DFT results

crystal; symmetry; case; method; theoretical electronic band gap [eV]; observed
Ta2W3; I4/mmm, No. 139; -; HSE06 hybrid DFT; 0.0; -
Ba2HfZrF12; C222; +1.5% biaxial strain in the (100) plane; r2SCAN meta-GGA; 7.1; -
AgCu2In4; R-3m, No. 166; -; HISS; 0.0; -
delafossite YCuO2; R-3m, No. 166; -; QSGW; 5.3; YCuO2 (phase not stated): optical gap 3.5 eV
Nb3B4; Immm, No. 71; uniaxial [100] strain of +2.4%; optPBE-vdW; 0.0; unstrained Nb3B4 (Immm): band gap 0 eV (metallic, no gap)
C26H12Se8; P-1, No. 2; -; vdW-DF-cx; 1.5; -
C6H8O5; P2/c, No. 13; -; RS-DDH; 5.6; -
HfAuSi2; P4/nmm, No. 129; -; HISS; 0.0; -